Q: What does r²SCAN give for Cu₅S₇Sn₂ (space group C2) ((100) biaxial strain, ε = +2.4%)?
A: The N(E) within ~0.4 eV of EF is 0.397 states/eV per atom, the elastic strain energy is 6.206 meV per atom and the average of the two in-plane principal stresses (tension taken as positive) is 2.164 GPa.